First-principles data

[PBEsol] triclinic SrP4 (P-1), Ca_Sr, 1 of 6 replaced: calculated HOMO-LUMO gap = 0.134 eV
[r2SCAN+rVV10+SOC] tetragonal AgCuCdGeSe4 (I-4), Au_Cd, 1 of 4 replaced: calculated HOMO-LUMO gap = 0.000 eV
[PBEsol] orthorhombic Fe4OF7 (Imm2), Ru_Fe (site 1 of 3), 1 of 12 replaced (remark: doubtful: the moment doesn't fit the electron count, so bands are partly filled on this k-mesh): calculated HOMO-LUMO gap = 0.000 eV
[evGW@r2SCAN] monoclinic Ba2YB2O6Cl (P21/m), Va_O^{0} (site 3 of 4), periodic cell with 48 atoms: calculated HOMO-LUMO gap = 4.412 eV
[rSCAN] HfPtGe (Pnma), neutral Hf-on-Pt antisite, 24-atom cell: calculated HOMO-LUMO gap = 0.000 eV
[r2SCAN] Bi2Al4O9 (Pbam), Cd substituting for Al (6-fold site), 1 in 8: calculated HOMO-LUMO gap = 0.000 eV
[DD-PBE0] CuGaSi2O6 (R3), neutral Ga-on-Cu antisite, 40-atom cell: calculated HOMO-LUMO gap = 2.148 eV
[rVV10] Ga4TeSe3 (P21/m), As substituting for Te, 1 in 4: calculated HOMO-LUMO gap = 0.000 eV